With r2SCAN+U, we obtain for monoclinic O$_3$V$_2$ a maximum local magnetic moment of 1.46 Bohr magnetons, a μ$_{0M}$ of 0.00 T and an energy of the lowest non-ferromagnetic order relative to the ferromagnetic state of -28 meV per magnetic atom. Measurements on it find an ordered moment of 1.2 μB (monoclinic, for V, antiferromagnetic phase).
Calculations on triclinic Li$_3$Ni$_5$O$_{10}$ [P1, triclinic] with r2SCAN+U yield a maximum local magnetic moment of 1.65 Bohr magnetons, a μ$_{0M}$ of 0.00 T and an energy of the lowest non-ferromagnetic order relative to the ferromagnetic state of -2 meV per magnetic atom.
Calculations on CaLaFeMoO6 [Pc] with r2SCAN+U yield a maximum local magnetic moment of 3.94 Bohr magnetons, a μ$_{0M}$ of 0.29 T and an energy of the lowest non-ferromagnetic order relative to the ferromagnetic state of -102 meV per magnetic atom.
Calculations on orthorhombic CdNSc$_2$ [Cmcm, orthorhombic] with r²SCAN (remark: the magnetic order is undecided) yield a maximum local magnetic moment of 0.04 Bohr magnetons, a μ$_{0M}$ of 0.02 T, an absolute value of the spin polarization at E$_F$ of 15 % and an energy of the lowest non-ferromagnetic order relative to the ferromagnetic state of 0.0 meV per magnetic atom.
With r2SCAN+rVV10, we obtain for monoclinic Ba$_2$Br$_6$V [P2$_1$/c, monoclinic] (remark: the magnetic order is undecided) a maximum local magnetic moment of 2.54 Bohr magnetons, a μ$_{0M}$ of 0.00 T and an energy of the lowest non-ferromagnetic order relative to the ferromagnetic state of 0.0 meV per magnetic atom.
With r²SCAN, we obtain for orthorhombic Co$_4$MnTh [Cmmm, orthorhombic] a maximum local magnetic moment of 3.56 Bohr magnetons, a μ$_{0M}$ of 1.19 T, an absolute value of the spin polarization at E$_F$ of 58 % and an energy of the lowest non-ferromagnetic order relative to the ferromagnetic state of 77 meV per magnetic atom.
Calculations on orthorhombic Co$_2$F$_2$O$_3$Se [Pnma, orthorhombic] with r2SCAN+U yield a maximum local magnetic moment of 2.63 Bohr magnetons, a μ$_{0M}$ of 0.00 T and an energy of the lowest non-ferromagnetic order relative to the ferromagnetic state of -10 meV per magnetic atom.
Calculations on tetragonal IrLa$_2$O$_6$ [P4$_2$/mnm, tetragonal] with r²SCAN yield a maximum local magnetic moment of 1.14 Bohr magnetons, a μ$_{0M}$ of 0.00 T and an energy of the lowest non-ferromagnetic order relative to the ferromagnetic state of -37 meV per magnetic atom.